r2SCAN+rVV10 predicts that the V2Cl (001) surface (C222) (film thickness 5.7 Å) has a WF of 4.70 eV.
LDA predicts that the CrB-type zirconium monosilicide (001) surface (film thickness 13.2 Å) has a WF of 3.84 eV.